AlAs$_2$Ga$_2$Sb [P3m1] (-3% axial strain in the [11$\bar{2}$0] direction) was studied in GGA-PBE, where its average transverse strain equals 0.691 %.
Within GGA-PBE, C$_8$Si$_7$Ta [R3m] (+2.4% axial strain in the [0001] direction) is found to have an average transverse strain of -0.270 %.
PbCdF4 [P4/mmm] (+1.5% uniaxial strain along [110]) was studied in GGA-PBE, where its average transverse strain equals -0.427 %.
ordered In$_{0.25}$Ga$_{0.75}$Te [P3m1] (+0.5% axial strain in the [1$\bar{1}$00] direction) was studied in PBE+D3(BJ), where its average transverse strain equals -0.165 %.
LuNi$_3$Sb$_3$Y$_2$ [P3m1] (-2% axial strain in the [11$\bar{2}$0] direction) was studied in GGA-PBE, where its average transverse strain equals 0.537 %.
Within GGA-PBEsol, rutile TiO2 [P42/mnm] (-1% uniaxial strain along [001]) is found to have an average transverse strain of 0.335 %.
ordered In$_{0.25}$Ga$_{0.25}$Al$_{0.5}$Sb [P$\bar{4}$m2] (-1% axial strain in the [110] direction) was studied in GGA-PBE, where its average transverse strain equals 0.325 %.
Within GGA-PBEsol, 6H-ZnSe [P63mc] (+1.5% uniaxial strain along [1-100]) is found to have an average transverse strain of -0.443 %.
ordered Ga$_{0.5}$Al$_{0.5}$P [P3m1] (-1% axial strain in the [1$\bar{1}$00] direction) was studied in GGA-PBEsol, where its average transverse strain equals 0.243 %.
Within GGA-PBE, VNbO4 [I-4m2] (-1.5% uniaxial strain along [001]) is found to have an average transverse strain of 0.395 %.
BaCuP [P6$_3$/mmc] (-0.5% axial strain in the [0001] direction) was studied in DFT-LDA, where its average transverse strain equals 0.147 %.
Al$_2$C$_3$Ti$_5$ MAX phase (+2% axial strain in the [1$\bar{1}$00] direction) was studied in GGA-PBEsol, where its average transverse strain equals -0.353 %.
AgIn [P3m1] (+1.6% uniaxial strain along [0001]) was studied in r2SCAN meta-GGA, where its average transverse strain equals -0.681 %.
AlGa$_2$In$_3$N$_6$ [P3m1] (-3% axial strain in the [11$\bar{2}$0] direction) was studied in GGA-PBEsol, where its average transverse strain equals 0.815 %.
Within GGA-PBEsol, AlInN$_3$Sc [I4mm] (-1% axial strain in the [110] direction) is found to have an average transverse strain of 0.288 %.
Al$_7$Co$_4$Cu$_3$ [P3m1] (+1.6% axial strain in the [11$\bar{2}$0] direction) was studied in GGA-PBE, where its average transverse strain equals -0.463 %.
Within GGA-PBE, AlN$_3$Sc$_2$ [P$\bar{3}$m1] (+2.4% axial strain in the [0001] direction) is found to have an average transverse strain of -0.344 %.
Within PBE+D3(BJ), I$_6$Mg$_2$Pb [R3m] (-0.8% axial strain in the [0001] direction) is found to have an average transverse strain of 0.120 %.
Within GGA-PBEsol, AlBN$_2$ [P3m1] (-3% axial strain in the [11$\bar{2}$0] direction) is found to have an average transverse strain of 0.834 %.
Within GGA-PBEsol, thallium gallium telluride [I4/mcm] (-1.5% axial strain in the [001] direction) is found to have an average transverse strain of 0.442 %.
ordered NiGe$_{0.125}$Si$_{0.875}$ [Pm] (+1.5% axial strain in the [100] direction) was studied in GGA-PBE, where its average transverse strain equals -0.562 %.
Within GGA-PBE, L11 CuPt [R$\bar{3}$m] (-1% axial strain in the [0001] direction) is found to have an average transverse strain of 0.253 %.
beta-silicon nitride [P6$_3$/m] (+1% axial strain in the [0001] direction) was studied in GGA-PBE, where its average transverse strain equals -0.179 %.
Within DFT-LDA, O$_9$Pb$_3$SnTi$_2$ [Cm] (-1% axial strain in the [010] direction) (remark: doubtful: the cell may not be fully relaxed) is found to have an average transverse strain of 0.280 %.
Within DFT-LDA, ordered BaZr$_{0.5}$Ti$_{0.5}$O$_3$ [P4/mmm] (+2% axial strain in the [110] direction) is found to have an average transverse strain of -0.481 %.
Ti5Ge3 [P63/mcm] (+3% uniaxial strain along [0001]) was studied in GGA-PBEsol, where its average transverse strain equals -0.402 %.
Within GGA-PBEsol, CaIn2Si2 [P4mm] (+1.5% uniaxial strain along [001]) is found to have an average transverse strain of -0.266 %.
Cu2InAlO4 [P-3m1] (-1% uniaxial strain along [0001]) was studied in GGA-PBE, where its average transverse strain equals 0.379 %.
Within GGA-PBE, Ba2MnSnO6 [P-3m1] (+0.5% uniaxial strain along [0001]) is found to have an average transverse strain of -0.049 %.
Co2GaAl [P4/mmm] (+1% uniaxial strain along [110]) was studied in GGA-PBEsol, where its average transverse strain equals -0.257 %.
CGaTa$_2$ MAX phase (+1% axial strain in the [0001] direction) was studied in GGA-PBE, where its average transverse strain equals -0.339 %.
Within PBE+D3(BJ), ordered In$_{0.625}$Ga$_{0.375}$Se$_{0.75}$S$_{0.25}$ [P3m1] (-0.8% axial strain in the [0001] direction) is found to have an average transverse strain of 0.098 %.